a 3-monolayer-thick WS$_{2}$ film stacked AbA/BcB/CbC from bottom to top (sites lettered from the bottom, anions in capitals) was studied in HSE06 on r²SCAN+rVV10 geometries (remark: not checked against measurements), where its valence band maximum relative to the vacuum above (at Γ) equals -5.619 eV, its share of the valence band maximum on layer 1 from the bottom equals 20 %, its share of the valence band maximum on layer 2 from the bottom equals 58 %, its share of the valence band maximum on layer 3 from the bottom equals 22 %, its conduction band minimum relative to the vacuum above (at K) equals -3.852 eV and its share of the conduction band minimum on layer 1 from the bottom equals 100 %.